Calculated properties

We ran optB86b-vdW on r2SCAN geometries on Ag migration by the vacancy mechanism in NbSi2 [P6222] (on Nb's site, paired with a vacancy of Nb) (remark: not checked against measurements) and found that its vacancy–solute binding energy, positive for attraction is 0.15 eV.
We ran optB86b-vdW on r2SCAN geometries on Zn diffusion via vacancies in AlOs [Pm-3m] (on Os's site, paired with a vacancy of Os) (remark: not checked against measurements) and found that its vacancy–solute binding energy, positive for attraction is 0.26 eV.